Calculated properties

- Sc4RuCo (space group I422, tetragonal), neutral antisite Sc on the Co sublattice, 24 atoms per supercell, pure elements as reference: BEEF-vdW (remark: doubtful: it includes the strain energy of another functional's geometry) defect formation enthalpy ΔHf 1.96 eV
- Cu2Si (space group P-62m), neutral Si vacancy (site 2 of 2), 27-atom cell, Si-rich: PBEsol defect formation enthalpy ΔHf -0.06 eV